Calculated properties

According to LAK on r²SCAN geometries, an O atom (bonded to 3 Ga; 2.81 Å from the defect) at interstitial H (charge +1; as a hydroxyl; nearest metals Ga at 2.5 Å, Ga at 2.5 Å, Ga at 2.6 Å, Ga at 2.8 Å and Ga at 2.8 Å) in amorphous-phase Ga2O3 (remark: such values missed their lab check; a learned potential made the glass) has a ¹⁷O C_Q of -3.90 MHz.
According to r²SCAN+rVV10, a wurtzite-type Ga0.67Sc0.33N(0001) capacitor with Ta-terminated TaC(111) electrodes at zero bias (8 cation planes thick, ordered alloy with zigzag chains of the rarer cation, rock-salt TaC strained to fit the film, abrupt single-domain model, at the interface that the polarization points toward) (remark: not checked against measurements) has a number of contacts from film N to electrode Ta, normalized by interface area of 10.6 per nm², a d_min(N_film–Ta_electrode) of 2.61 angstrom, an avg. contact length, film N to electrode Ta of 2.73 angstrom, a number of contacts from film Ga to electrode Ta, normalized by interface area of 21.1 per nm², a d_min(Ga_film–Ta_electrode) of 2.79 angstrom and an avg. contact length, film Ga to electrode Ta of 2.81 angstrom.
At the DFT-HSE06 level, C replacing O paired with W replacing Hf (CO–WHf) in HZO (space group Pc) (an ordered alloy, in its lowest form at each charge) (remark: its two charges lie on unlike sites or axes; not checked against measurements) shows a (−/2−) charge transition level above the VBM of 4.85 eV, a d(ET − EV)/dp, -1/-2 level of 20 meV/GPa and a pressure dependence of the (-1/-2) level depth below EC, d(EC − ET)/dP of -10 meV/GPa.
At the DFT-r2SCAN level, Na replacing Si (NaSi) in sinoite (disilicon dinitride oxide) (remark: this charge state isn't settled) shows a distance between Na and its nearest neighbor O in the -1 charge state of 2.14 angstrom and an off-center distance of the Na dopant, charge state -1 of 2.26 angstrom.
According to DD-PBE0 on HSE06 geometries, N replacing O paired with a Si-on-Hf antisite defect (NO–SiHf) in zircon-type hafnium silicate (charge -2, spin 1/2, about C1 symmetry, nucleus: O with 1 Si at 1.60 Å and 1 Hf at 2.01 Å, 2.55 Å from the atom with the most spin) has an isotropic hyperfine parameter a for ¹⁷O of -15.2 MHz, an axial component of the ¹⁷O hyperfine tensor, (A∥ − A_iso)/2 of -3.41 MHz, an e²qQ/h for ¹⁷O of -3.54 MHz and a Voronoi atomic spin population ρ of 0.027 electrons.
At the RPBE ΔSCF on r²SCAN+rVV10 geometries level, a C atom (in C6H18N3Ti; bonded to 3 H and N; C-N 1.44 Å) of the adsorbed product of the step Ti(NMe2)4 → Ti(NMe2)3* + NMe2* on clean Mo(110) (coverage 0.89 per nm²) (remark: not checked against measurements; the product may have lower forms; the hole is probably overscreened in this small cell) shows a core-level C 1s binding-energy shift (relative to C bonded to 3 H and N in gaseous Ti(NMe2)4, a mean over 8 such atoms, after adding the adsorbate-free surface's work function) of -0.67 eV.
At the LAK on r²SCAN+rVV10 geometries level, iodine-doped 2H-MoTe2 (P63/mmc) at a doping level of 5.4×10²⁰ atoms/cm³ (2.08% Te-site substitution) (bulk layered crystal, periodic array of neutral dopants, at the undoped r2SCAN+rVV10 lattice, no spin-orbit coupling) (remark: not checked against measurements; the sampled k-points may miss some valleys) shows a Fermi level referenced to the CBM in the charged, jellium-compensated undoped cell with as many conduction electrons of 0.126 eV.
At the r²SCAN+rVV10 level, the reaction Si-H + CH3OH → Si-OCH3 + H2 of one molecule with one Si-H bond in silicon (amorphous, hydrogenated, 10 at.% H, cell formula H12Si108) (at one 1.49 Å bond picked for a low product, with the attacked Si bonded to 1 H and 3 Si, and the leaving H to 1 Si) (remark: a learned potential made the glass) shows a computed supercell bandgap at the Γ point prior to insertion of the molecule of 1.17 eV, a computed Eg(Γ) of the cell in the reactant complex of 1.17 eV, a computed transition-state band gap at Γ of 1.17 eV and a computed Γ-point band gap of the product supercell of 1.16 eV.
According to r²SCAN+rVV10, the band of the antisymmetric Hf-O stretch of O bonded to three Hf (the 3rd highest in wavenumber of 3 such; one mode per cell) at the reacting site before the step O-H* + (O)2HfCl2* → (O)3HfCl* + HCl (earlier: HfCl4 binds at O-H and loses Cl as HCl, then the grafted group loses Cl as HCl to another O-H; one surface proton had also moved) on HfO2(001) (monoclinic, hydroxylated, 7.6 bridging OH/nm²) (1.1 nm² cell) has a mean length of the bonds involved in the stretch of 1.997 angstrom and a Cartesian spring constant between the bonded atoms along the internuclear axis of 13.6 eV/Å².
At the optB86b-vdW level, a bilayer of SnSSe (S-Sn-Se from the bottom) midway between AbC AcB and AbC BaC stacking (sites lettered from the bottom, anions in capitals) (remark: not checked against measurements) shows a Δφ (electrostatic potential in vacuum, above minus below) of 569.4 mV.
According to harmonic transition-state theory on RPBE//rev-vdW-DF2, the surface reaction TiF4(a) → TiF3(a) + F(a) on the Al termination of Al3Ti(110) in the presence of 17.1 preadsorbed Al atoms per nm² (1.4 nm² cell) (remark: a structure isn't fully relaxed; DFT didn't follow the whole path; may be too fast, as any rise to the separated fragments isn't counted) has a log10(kf/s⁻¹) at 200 °C of 10.4, a log10(kf/s⁻¹) at 300 °C of 10.7, a log10(kf/s⁻¹) at 400 °C of 11.0 and a common logarithm of the reaction probability per molecule striking the surface from the gas at 300 °C of -5.3.
At the r²SCAN with a full core hole level, an O atom (neighbours Zn at 1.96 Å (which has 4 O), In at 2.12 Å (5 O), In at 2.20 Å (6 O), In at 2.24 Å (5 O)) in a-InGaZnO (In:Ga:Zn = 4:1:1) (defect-free, quenched sample 5, rearranged to a lower form, 1 eV broadening, energy scale calibrated to ZnO's measured peak) (remark: such values missed their lab check; a learned potential made the glass) shows a leading-edge position of the O K-edge XAS at σ_abs = 0.25 Mb of 531.98 eV, an O K-edge absorption centroid position in the 528–548 eV window of 538.28 eV, a position of the 1st of 2 absorption peaks at the O K edge of 533.5 eV and an E_peak (O K-edge XAS, 2nd of 2 peaks) of 537.8 eV.
At the DFT-r2SCAN level, an interstitial B atom (B_{i}) in ZnMgO2 (space group Pmc21) (an ordered alloy) shows a Bader charge of the B atom in charge state +3 of 2.40 e and a Bader charge of the B atom in charge state +1 of 1.39 e.
According to r²SCAN with half a core hole, an O atom (neighbours Zn at 1.98 Å (which has 4 O), In at 2.06 Å (5 O), In at 2.10 Å (5 O); 2.53 Å from the defect) at an O vacancy (charge 0; the missing O was bonded to 2 In and 2 Zn; nearest metals In at 2.0 Å, Zn at 2.0 Å, Zn at 2.1 Å, In at 2.4 Å and Zn at 3.4 Å) in amorphous In-Zn oxide (In:Zn = 1:2) (1 eV broadening, energy scale calibrated to ZnO's measured peak) (remark: not checked against measurements; a learned potential made the glass; it may ionize in a larger cell) has an O K-edge absorption intensity at the top of peak 1 of 3 (as a cross section) of 1.03 Mb, an O K-edge absorption cross section at the 2nd of 3 peaks of 0.83 Mb and a peak absorption cross section σ_peak at the oxygen K edge (3rd peak out of 3) of 0.66 Mb.
At the HSE06 on r²SCAN geometries level, a Ga atom (bonded to 4 O at 1.82 to 1.87 Å) in amorphous Ga-Zn-O with Ga:Zn = 1:2 (defect-free, quenched sample 3) (remark: such values missed their lab check; a learned potential made the glass; the sign means little, as η is near 1) shows a ⁷¹Ga C_Q of -18.4 MHz.
At the r²SCAN on HSE06 geometries level, Ga at a substitutional site paired with an interstitial Ni atom (Ga_{Si}–Ni_{i}) in silicon (charge 0, spin 1/2, about Cs symmetry, nucleus: Ni with 5 Si at 2.31 to 2.36 Å and 1 Ga at 2.37 Å, part of the defect and with the most spin) (remark: transition-metal guests' couplings missed their lab check; much of the isotropic part may be the PAW potential's error; the orbital term is left out, and may be large) shows a ⁶¹Ni isotropic hyperfine coupling constant a_iso of 39.4 MHz.